1. Ge at the coincidence interface of Ir(111) with Ti-terminated TiN(111), substituting on the most open Ir site, one solute atom per 1.02 nm², matched at 16:13 surface cells, rotated by 13.9°, TiN strained by 0.8% and 0.8%: r2SCAN meta-GGA (remark: not checked against measurements; an idealized interface, with no sites tried inside the TiN) segregation energy from a substitutional site in bulk Ir (negative if bound) 0.06 eV
2. gaseous La(NMe2)(OH), name: (dimethylamido)(hydroxo)lanthanum: ωB97M-V//ωB97X-D3(BJ) (remark: not checked against measurements) adiabatic electron affinity 0.61 eV
3. oxygen vacancy (V_O) close to the interface between amorphous HfO2 and amorphous Al2O3, a-Al2O3 side, 0.9 Å from interface 1, local coordination 2 Al + 1 Hf: r2SCAN meta-GGA (remark: one site in one model; a metastable level in HSE06; a lower structure may be missing; the same calculation in HSE06 missed its lab check) transition level above valence band of amorphous HfO2 (+2/+1) 3.09 eV
4. diffusion of the Co vacancy along the coincidence interface of B20 CoSi(001) with Ti(0001), domain matching at 6:15 surface unit cells, 0° twist, Ti carrying strains of 3.4% and -0.5%: r2SCAN meta-GGA (remark: this method missed its lab check; an idealized interface; metastable, as the host can rebuild around the defect; the host has moments that may be an artifact; not relaxed in its magnetic state; r2SCAN probably overstates its magnetism; the interface was relaxed in a higher electronic state) migration barrier (along [100]) 2.57 eV, migration barrier (along [010]) 3.01 eV